Simulation summary

PET-MAD-S 1.6 (machine-learned potential) predicts that AlInCu2O4 (C2/m) (+1.6% uniaxial strain along [010]) has an energy relative to the unstrained cell of 1.601 meV/atom and a uniaxial stress, positive in tension of 2.742 GPa. rev-vdW-DF2 predicts that ordered MoS1.5Se0.5 (P21/m) (+1.2% biaxial strain in the (001) plane) has an energy relative to the unstrained cell of 3.892 meV/atom and a mean in-plane stress, positive in tension of 2.939 GPa. GFN1-xTB (tight binding) predicts that rock salt AgCl (-1.5% biaxial strain in the (110) plane) has an energy relative to the unstrained cell of 1.513 meV/atom and a mean in-plane stress, positive in tension of -0.759 GPa. PET-OMAD-S+D3(BJ) (machine-learned potential) gives HfSSe (P3m1) (+1.5% biaxial strain in the (0001) plane) an energy relative to the unstrained cell of 4.047 meV/atom and a mean in-plane stress, positive in tension of 2.020 GPa. PET-OMat-S (machine-learned potential) gives Ga7N2P5 (R3m) (+1.5% biaxial strain in the (0001) plane, other dimensions held) an energy relative to the unstrained cell of 4.975 meV/atom and a mean in-plane stress, positive in tension of 2.840 GPa. MACE-MPA-0 (machine-learned potential) predicts that SnSr2S4 (Ama2) (-2.4% biaxial strain in the (010) plane) has an energy relative to the unstrained cell of 7.878 meV/atom and a mean in-plane stress, positive in tension of -1.983 GPa. PBE+D3(BJ) gives TiS3 (P21/m) (+1.5% biaxial strain in the (001) plane) an energy relative to the unstrained cell of 3.526 meV/atom and a mean in-plane stress, positive in tension of 2.255 GPa. DFT-PBEsol gives IrCaO3 (Cmcm) (+1.6% biaxial strain in the (001) plane, other dimensions held) (remark: doubtful) an energy relative to the unstrained cell of 6.910 meV/atom.